Calculated properties

[HSE] trigonal MgAgCl3 (#162), +2.4% biaxial strain in the (11-20) plane, other dimensions held: calculated direct gap Eg,dir = 4.615 eV
[EAM (force field)] orthorhombic Ta4Au (#69), -2% biaxial strain in the (010) plane (remark: doubtful: it relaxed to a cell whose proportions differ from the given one's by over 8%): lowest optical-branch frequency at the BZ center (negative for an imaginary mode) = 25.21 cm⁻¹